First-principles data

1. HfZr₂VN₄ (Cm): HISS maximum spin magnetic moment on a single atom 2.039 Bohr magnetons
2. NdSb₂O₄Cl (P4/mmm): PBEsol+SOC maximum spin magnetic moment on a single atom 2.744 Bohr magnetons, maximum absolute local orbital moment 1.859 Bohr magnetons
3. SrMgCoGa₂ (P4/mmm), AFM stacking of FM (100) layers: DFT (PBEsol) maximum spin magnetic moment on a single atom 0.000 Bohr magnetons, energy relative to the ferromagnetically initialized state 3.11 meV per Co atom
4. CoSnO₃ (R-3): r2SCAN meta-GGA maximum spin magnetic moment on a single atom 2.696 Bohr magnetons
5. trirutile Cr₂TeO₆, AFM stacking of FM (100) layers: MS2 maximum spin magnetic moment on a single atom 2.756 Bohr magnetons [measured: Cr2TeO6 (tetragonal, P42/mnm): ordered moment = 2.5 μB (for Cr, neutron diffraction)]
6. MoTlO₄ (Cmmm): HSEsol maximum spin magnetic moment on a single atom 0.899 Bohr magnetons
7. BaMoPO₆ (P-31c): DFT (PBEsol) maximum spin magnetic moment on a single atom 0.778 Bohr magnetons
8. PtCuF₄ (Immm), +3% [100] uniaxial strain, lateral dimensions fixed: HSE06 hybrid DFT (remark: doubtful: the k-mesh, or the interpolation on it, may be too coarse) maximum spin magnetic moment on a single atom 0.724 Bohr magnetons
9. Ca₂LaRuO₆ (P-1): DFT-LDA maximum spin magnetic moment on a single atom 1.906 Bohr magnetons
10. MnFe₃Se₄ (P-42m): HSE06 hybrid DFT maximum spin magnetic moment on a single atom 4.268 Bohr magnetons
11. ilmenite NiTiO3 (R-3), +2% uniaxial strain along [0001], other dimensions held: vdW-DF2 maximum spin magnetic moment on a single atom 1.540 Bohr magnetons [measured: unstrained NiTiO3 (ilmenite, R-3): ordered moment = 2.25 μB (for Ni)]
12. MnPd (P4/mmm), biaxially strained by +3% in the (001) plane, cell otherwise fixed: PBEsol+SOC (remark: not the ground state) maximum spin magnetic moment on a single atom 3.944 Bohr magnetons, maximum absolute local orbital moment 0.030 Bohr magnetons [measured: unstrained MnPd (CuAuI type, P4/mmm): ordered moment = 4.4 μB (for Mn, 298 K, neutron diffraction)]